Calculated properties

With G₀W₀@r2SCAN, we obtain for Ag1 Pd3 (Cmmm) a lifetime of electrons at 2 eV by G0W0 of 8.5 fs, an inelastic mean free path of electrons at 2 eV by G0W0 of 10.9 nm, an inelastic mean free path of electrons at 5 eV by G0W0 of 3.1 nm, a lifetime of holes at 2 eV by G0W0 of 1.7 fs and an inelastic mean free path of holes at 2 eV by G0W0 of 0.5 nm. With G₀W₀@r2SCAN, we obtain for As1 Cu1 Te1 (Pnma) a lifetime of electrons at 2 eV by G0W0 of 8.3 fs, an inelastic mean free path of electrons at 2 eV by G0W0 of 2.7 nm, an inelastic mean free path of electrons at 5 eV by G0W0 of 1.55 nm, a lifetime of holes at 2 eV by G0W0 of 6.0 fs and an inelastic mean free path of holes at 2 eV by G0W0 of 1.6 nm. Calculations on Rh2InTe (P21/c) with G₀W₀@r2SCAN yield a lifetime of electrons at 2 eV by G0W0 of 7.9 fs, an inelastic mean free path of electrons at 2 eV by G0W0 of 3.5 nm, an inelastic mean free path of electrons at 5 eV by G0W0 of 1.3 nm, a lifetime of holes at 2 eV by G0W0 of 5.0 fs and an inelastic mean free path of holes at 2 eV by G0W0 of 0.6 nm. With G₀W₀@r2SCAN, we obtain for kotulskite (PdTe) (P63/mmc) a lifetime of electrons at 2 eV by G0W0 of 3.2 fs, an inelastic mean free path of electrons at 2 eV by G0W0 of 1.5 nm, an inelastic mean free path of electrons at 5 eV by G0W0 of 2.3 nm, a lifetime of holes at 2 eV by G0W0 of 6.7 fs and an inelastic mean free path of holes at 2 eV by G0W0 of 2.5 nm. Calculations on Ag1 Al3 Y3 (C2/m) with G₀W₀@r2SCAN yield a lifetime of electrons at 2 eV by G0W0 of 4.0 fs, an inelastic mean free path of electrons at 2 eV by G0W0 of 1.2 nm, an inelastic mean free path of electrons at 5 eV by G0W0 of 0.3 nm, a lifetime of holes at 2 eV by G0W0 of 2.0 fs and an inelastic mean free path of holes at 2 eV by G0W0 of 0.8 nm. Calculations on Cu1 Nb1 Zr1 (P4/nmm) with G₀W₀@r2SCAN yield a lifetime of electrons at 2 eV by G0W0 of 7.3 fs, an inelastic mean free path of electrons at 2 eV by G0W0 of 2.3 nm, an inelastic mean free path of electrons at 5 eV by G0W0 of 0.51 nm, a lifetime of holes at 2 eV by G0W0 of 4.4 fs and an inelastic mean free path of holes at 2 eV by G0W0 of 1.1 nm. With G₀W₀@r2SCAN, we obtain for Ge1 Sb3 Zr5 (P6$_{3}$/mcm) a lifetime of electrons at 2 eV by G0W0 of 7.6 fs, an inelastic mean free path of electrons at 2 eV by G0W0 of 2.1 nm, an inelastic mean free path of electrons at 5 eV by G0W0 of 0.4 nm, a lifetime of holes at 2 eV by G0W0 of 8.4 fs and an inelastic mean free path of holes at 2 eV by G0W0 of 1.8 nm. Calculations on In4 Mo1 (Im$\bar{3}$m) with G₀W₀@r2SCAN yield a lifetime of electrons at 2 eV by G0W0 of 15.5 fs, an inelastic mean free path of electrons at 2 eV by G0W0 of 6.7 nm, an inelastic mean free path of electrons at 5 eV by G0W0 of 2.1 nm, a lifetime of holes at 2 eV by G0W0 of 5.1 fs and an inelastic mean free path of holes at 2 eV by G0W0 of 3.4 nm. Calculations on C2 Sc3 (R$\bar{3}$m) with G₀W₀@r2SCAN yield a lifetime of electrons at 2 eV by G0W0 of 4.1 fs, an inelastic mean free path of electrons at 2 eV by G0W0 of 1.5 nm, an inelastic mean free path of electrons at 5 eV by G0W0 of 0.3 nm, a lifetime of holes at 2 eV by G0W0 of 3.6 fs and an inelastic mean free path of holes at 2 eV by G0W0 of 0.8 nm. Calculations on VWNi6 (P4/mmm) (start: r²SCAN) with G₀W₀@r2SCAN yield a lifetime of electrons at 2 eV by G0W0 of 3.6 fs, an inelastic mean free path of electrons at 2 eV by G0W0 of 1.3 nm, a lifetime of holes at 2 eV by G0W0 of 4.4 fs, an inelastic mean free path of holes at 2 eV by G0W0 of 0.8 nm and an inelastic mean free path of electrons at 5 eV by G0W0 of 1.1 nm. With G₀W₀@r2SCAN, we obtain for Sc3MgN (Pm-3m) a lifetime of electrons at 2 eV by G0W0 of 3.3 fs, an inelastic mean free path of electrons at 2 eV by G0W0 of 0.72 nm, an inelastic mean free path of electrons at 5 eV by G0W0 of 0.2 nm, a lifetime of holes at 2 eV by G0W0 of 1.6 fs and an inelastic mean free path of holes at 2 eV by G0W0 of 0.8 nm. Calculations on Cu4 Y1 Zn2 (I4/mmm) with G₀W₀@r2SCAN yield a lifetime of electrons at 2 eV by G0W0 of 7.6 fs, an inelastic mean free path of electrons at 2 eV by G0W0 of 3.6 nm, an inelastic mean free path of electrons at 5 eV by G0W0 of 1.3 nm, a lifetime of holes at 2 eV by G0W0 of 12.2 fs and an inelastic mean free path of holes at 2 eV by G0W0 of 2.6 nm. With G₀W₀@r2SCAN, we obtain for Cu2ZnSnSe4 (I-42m) a lifetime of electrons at 2 eV by G0W0 of 12.2 fs, an inelastic mean free path of electrons at 2 eV by G0W0 of 4.1 nm, an inelastic mean free path of electrons at 5 eV by G0W0 of 1.6 nm, a lifetime of holes at 2 eV by G0W0 of 4.1 fs and an inelastic mean free path of holes at 2 eV by G0W0 of 0.3 nm. With G₀W₀@r2SCAN, we obtain for B3 Ti2 (Cmcm) a lifetime of electrons at 2 eV by G0W0 of 10.5 fs, an inelastic mean free path of electrons at 2 eV by G0W0 of 4.2 nm, an inelastic mean free path of electrons at 5 eV by G0W0 of 0.5 nm, a lifetime of holes at 2 eV by G0W0 of 8.7 fs and an inelastic mean free path of holes at 2 eV by G0W0 of 2.8 nm. With G₀W₀@r2SCAN, we obtain for Sc2ZrAg (P4/mmm) a lifetime of electrons at 2 eV by G0W0 of 3.4 fs, an inelastic mean free path of electrons at 2 eV by G0W0 of 0.8 nm, an inelastic mean free path of electrons at 5 eV by G0W0 of 0.3 nm, a lifetime of holes at 2 eV by G0W0 of 1.9 fs and an inelastic mean free path of holes at 2 eV by G0W0 of 0.9 nm. Calculations on A15 Nb$_{3}$Ga with G₀W₀@r2SCAN yield a lifetime of electrons at 2 eV by G0W0 of 6.3 fs, an inelastic mean free path of electrons at 2 eV by G0W0 of 4.0 nm, an inelastic mean free path of electrons at 5 eV by G0W0 of 0.6 nm, a lifetime of holes at 2 eV by G0W0 of 3.9 fs and an inelastic mean free path of holes at 2 eV by G0W0 of 1.0 nm. With G₀W₀@r2SCAN, we obtain for Ca1 Ni1 Sn1 (P2$_{1}$/c) (start: r²SCAN) a lifetime of electrons at 2 eV by G0W0 of 7.0 fs, an inelastic mean free path of electrons at 2 eV by G0W0 of 2.4 nm, a lifetime of holes at 2 eV by G0W0 of 3.5 fs, an inelastic mean free path of holes at 2 eV by G0W0 of 0.3 nm and an inelastic mean free path of electrons at 5 eV by G0W0 of 0.47 nm. Calculations on Mg1 P1 Rh1 (P2$_{1}$3) with G₀W₀@r2SCAN yield a lifetime of electrons at 2 eV by G0W0 of 6.9 fs, an inelastic mean free path of electrons at 2 eV by G0W0 of 2.4 nm, an inelastic mean free path of electrons at 5 eV by G0W0 of 1.0 nm, a lifetime of holes at 2 eV by G0W0 of 5.8 fs and an inelastic mean free path of holes at 2 eV by G0W0 of 0.9 nm. Calculations on Pd1 Ti2 V1 (P4/mmm) (start: r²SCAN) with G₀W₀@r2SCAN yield a lifetime of electrons at 2 eV by G0W0 of 5.0 fs, an inelastic mean free path of electrons at 2 eV by G0W0 of 1.2 nm, a lifetime of holes at 2 eV by G0W0 of 2.6 fs, an inelastic mean free path of holes at 2 eV by G0W0 of 0.9 nm and an inelastic mean free path of electrons at 5 eV by G0W0 of 0.6 nm. Calculations on Ti2Nb3 (I4/mmm) (start: r²SCAN) with G₀W₀@r2SCAN yield a lifetime of electrons at 2 eV by G0W0 of 4.59 fs, an inelastic mean free path of electrons at 2 eV by G0W0 of 2.6 nm, a lifetime of holes at 2 eV by G0W0 of 2.6 fs, an inelastic mean free path of holes at 2 eV by G0W0 of 0.9 nm and an inelastic mean free path of electrons at 5 eV by G0W0 of 0.5 nm. Calculations on delta-Pd$_{2}$Al$_{3}$ with G₀W₀@r2SCAN yield a lifetime of electrons at 2 eV by G0W0 of 13.8 fs, an inelastic mean free path of electrons at 2 eV by G0W0 of 11.8 nm, an inelastic mean free path of electrons at 5 eV by G0W0 of 3.46 nm, a lifetime of holes at 2 eV by G0W0 of 10.2 fs and an inelastic mean free path of holes at 2 eV by G0W0 of 6.2 nm. With G₀W₀@r2SCAN, we obtain for Mo1 Ru3 (P6$_{3}$/mmc) a lifetime of electrons at 2 eV by G0W0 of 8.6 fs, an inelastic mean free path of electrons at 2 eV by G0W0 of 2.9 nm, an inelastic mean free path of electrons at 5 eV by G0W0 of 1.7 nm, a lifetime of holes at 2 eV by G0W0 of 5.6 fs and an inelastic mean free path of holes at 2 eV by G0W0 of 1.7 nm. Calculations on Hf1 N5 Sc4 (Immm) with G₀W₀@r2SCAN yield a lifetime of electrons at 2 eV by G0W0 of 5.6 fs, an inelastic mean free path of electrons at 2 eV by G0W0 of 4.5 nm, an inelastic mean free path of electrons at 5 eV by G0W0 of 0.8 nm, a lifetime of holes at 2 eV by G0W0 of 24.5 fs and an inelastic mean free path of holes at 2 eV by G0W0 of 9.9 nm. With G₀W₀@r2SCAN, we obtain for Cr3Si-type Ti$_{3}$Hg (start: r²SCAN) a lifetime of electrons at 2 eV by G0W0 of 3.3 fs, an inelastic mean free path of electrons at 2 eV by G0W0 of 0.7 nm, a lifetime of holes at 2 eV by G0W0 of 2.3 fs, an inelastic mean free path of holes at 2 eV by G0W0 of 0.8 nm and an inelastic mean free path of electrons at 5 eV by G0W0 of 0.4 nm. With G₀W₀@r2SCAN, we obtain for CoBe2 (Cmcm) a lifetime of electrons at 2 eV by G0W0 of 6.9 fs, an inelastic mean free path of electrons at 2 eV by G0W0 of 4.2 nm, an inelastic mean free path of electrons at 5 eV by G0W0 of 1.4 nm, a lifetime of holes at 2 eV by G0W0 of 2.5 fs and an inelastic mean free path of holes at 2 eV by G0W0 of 0.5 nm. Calculations on Au2 Ga2 Li1 (P$\bar{3}$m1) with G₀W₀@r2SCAN yield a lifetime of electrons at 2 eV by G0W0 of 14.1 fs, an inelastic mean free path of electrons at 2 eV by G0W0 of 12.7 nm, an inelastic mean free path of electrons at 5 eV by G0W0 of 2.7 nm, a lifetime of holes at 2 eV by G0W0 of 9.0 fs and an inelastic mean free path of holes at 2 eV by G0W0 of 8.6 nm. Calculations on B27 titanium monosilicide with G₀W₀@r2SCAN yield a lifetime of electrons at 2 eV by G0W0 of 6.1 fs, an inelastic mean free path of electrons at 2 eV by G0W0 of 1.11 nm, an inelastic mean free path of electrons at 5 eV by G0W0 of 0.5 nm, a lifetime of holes at 2 eV by G0W0 of 7.6 fs and an inelastic mean free path of holes at 2 eV by G0W0 of 2.1 nm. Calculations on Nb4 Ru1 (R$\bar{3}$m) with G₀W₀@r2SCAN yield a lifetime of electrons at 2 eV by G0W0 of 10.0 fs, an inelastic mean free path of electrons at 2 eV by G0W0 of 3.6 nm, an inelastic mean free path of electrons at 5 eV by G0W0 of 0.8 nm, a lifetime of holes at 2 eV by G0W0 of 5.6 fs and an inelastic mean free path of holes at 2 eV by G0W0 of 1.5 nm. Calculations on Mo1 Tc2 Ti1 (Fm$\bar{3}$m) with G₀W₀@r2SCAN yield a lifetime of electrons at 2 eV by G0W0 of 13.2 fs, an inelastic mean free path of electrons at 2 eV by G0W0 of 4.2 nm, an inelastic mean free path of electrons at 5 eV by G0W0 of 1.4 nm, a lifetime of holes at 2 eV by G0W0 of 14.2 fs and an inelastic mean free path of holes at 2 eV by G0W0 of 5.8 nm. With G₀W₀@r2SCAN, we obtain for Ag6 Ba1 Ge2 (P4/mmm) a lifetime of electrons at 2 eV by G0W0 of 10.6 fs, an inelastic mean free path of electrons at 2 eV by G0W0 of 8.1 nm, an inelastic mean free path of electrons at 5 eV by G0W0 of 2.0 nm, a lifetime of holes at 2 eV by G0W0 of 5.7 fs and an inelastic mean free path of holes at 2 eV by G0W0 of 3.4 nm. Calculations on Mg3 N1 Zr3 (Fd$\bar{3}$m) with G₀W₀@r2SCAN yield a lifetime of electrons at 2 eV by G0W0 of 5.1 fs, an inelastic mean free path of electrons at 2 eV by G0W0 of 1.1 nm, an inelastic mean free path of electrons at 5 eV by G0W0 of 0.2 nm, a lifetime of holes at 2 eV by G0W0 of 2.5 fs and an inelastic mean free path of holes at 2 eV by G0W0 of 0.6 nm. Calculations on Ta2Be (I4/mcm) with G₀W₀@r2SCAN yield a lifetime of electrons at 2 eV by G0W0 of 6.3 fs, an inelastic mean free path of electrons at 2 eV by G0W0 of 2.8 nm, an inelastic mean free path of electrons at 5 eV by G0W0 of 0.7 nm, a lifetime of holes at 2 eV by G0W0 of 3.1 fs and an inelastic mean free path of holes at 2 eV by G0W0 of 0.9 nm.